First-principles data

When IrPTe (#198) is calculated with WC (remark: doubtful: it includes the strain energy of another functional's geometry), the ΔHf is -0.5 eV per atom.